{"formula": "Ga4Al3Sb7", "sg": "R3m", "case": "neutral antisite gallium on the antimony sublattice (site 7 of 7), 42-atom cell, from the pure elements", "xc": "WC", "remark": "doubtful: it includes the strain energy of another functional's geometry", "energy of formation [eV]": 1.59}